DFT results

r²SCAN run on Mg14HfAl in Amm2 finished: nearest neighbours (Mg–Al) = 3.05 Å, nearest neighbours (Mg–Mg) = 3.05 Å, nearest neighbours (Mg–Hf) = 3.08 Å
r²SCAN run on calcium iridium germanide Ca2IrGe3 in Fmmm finished: nearest neighbours (Ir–Ge) = 2.36 Å, nearest neighbours (Ca–Ge) = 3.19 Å
r²SCAN run on YPd6Zn6 in Immm finished: nearest neighbours (Zn–Zn) = 2.54 Å, nearest neighbours (Pd–Zn) = 2.60 Å, nearest neighbours (Y–Pd) = 2.97 Å
r²SCAN+rVV10 run on C12H10ClN3O4 in P-1 finished: nearest neighbours (H–O) = 0.97 Å, nearest neighbours (H–N) = 1.03 Å, nearest neighbours (C–H) = 1.08 Å, nearest neighbours (O–N) = 1.22 Å, nearest neighbours (C–O) = 1.23 Å, nearest neighbours (C–N) = 1.32 Å
r²SCAN+U+rVV10 run on K2Mn3Br2Cl6 in R-3m finished: nearest neighbours (Mn–Cl) = 2.53 Å, nearest neighbours (Mn–Br) = 2.74 Å, nearest neighbours (K–Cl) = 3.05 Å
r²SCAN+U run on Sr3LaMn2Ti2O12 in P1 finished: nearest neighbours (Ti–O) = 1.88 Å, nearest neighbours (Mn–O) = 1.89 Å, nearest neighbours (La–O) = 2.51 Å, nearest neighbours (Sr–O) = 2.58 Å
r²SCAN run on Ag3Zn8Ga2 in R-3m finished: nearest neighbours (Zn–Ga) = 2.41 Å, nearest neighbours (Zn–Zn) = 2.51 Å, nearest neighbours (Ag–Zn) = 2.59 Å, nearest neighbours (Ag–Ga) = 3.00 Å
r²SCAN run on Mg2Bi intermetallic in I4/mmm finished: nearest neighbours (Mg–Bi) = 2.99 Å
r²SCAN run on zinc succinate (ZnH4C4O4) in C2/c finished: nearest neighbours (H–C) = 1.09 Å, nearest neighbours (C–O) = 1.26 Å, nearest neighbours (Zn–O) = 1.95 Å
r²SCAN run on La3In4 intermetallic in Immm finished: nearest neighbours (In–In) = 2.76 Å, nearest neighbours (La–In) = 3.40 Å
r²SCAN run on yttrium titanium oxide Y2Ti3O9 in Pnma finished: nearest neighbours (Ti–O) = 1.88 Å, nearest neighbours (Y–O) = 2.24 Å
r²SCAN run on SrNi5In in R-3m finished: nearest neighbours (Ni–Ni) = 2.40 Å, nearest neighbours (Ni–In) = 2.69 Å, nearest neighbours (Sr–Ni) = 2.84 Å
r²SCAN run on CaAgAu in C2/m finished: nearest neighbours (Ag–Ag) = 2.74 Å, nearest neighbours (Ag–Au) = 2.74 Å, nearest neighbours (Ca–Au) = 3.07 Å
r²SCAN+rVV10 run on barium copper telluride BaCu3Te3 in P63/m finished: nearest neighbours (Cu–Te) = 2.60 Å, nearest neighbours (Ba–Cu) = 3.46 Å
r²SCAN run on calcium magnesium bismuth nitride Ca2MgBiN in P4/mmm finished: nearest neighbours (Mg–N) = 2.18 Å, nearest neighbours (Ca–N) = 2.47 Å, nearest neighbours (Ca–Bi) = 3.29 Å
r²SCAN run on rubidium strontium cobalt hydride RbSrCoH6 in F-43m finished: nearest neighbours (Co–H) = 1.55 Å, nearest neighbours (Rb–H) = 2.76 Å, nearest neighbours (Sr–H) = 2.76 Å